* Mo3Re2S10 (Cm, no. 8), neutral vacant Re site (Va_Re) (site 2 of 2), 30-atom simulation cell: r²SCAN+D3(BJ) (remark: doubtful: the average over energy may be far from the value at the Fermi level itself, and can even change the other way) mean density of states in a window of roughly ±0.4 eV centred on EF 0.289 states/eV per atom
* Sr2MgAu4Ge3 (C222), Ga substituting for Ge (4-fold site), 1 in 9: HSE12s mean density of states in a window of roughly ±0.4 eV centred on EF 0.373 states/eV per atom
* HgZnTe2 (P1), neutral Te vacancy (site 1 of 6), 24-atom cell: PBE0-1/3 theoretical largest spacing between adjacent energy levels near the Fermi level 2.395 eV, theoretical E_LUMO − E_HOMO 2.395 eV
* FeGe2 (I4/mcm, no. 140), substitutional Au impurity at the Ge site (Au_Ge), site fraction 1/16: DFT-HSE06 (remark: doubtful) net spin magnetic moment per cell 16.14 Bohr magnetons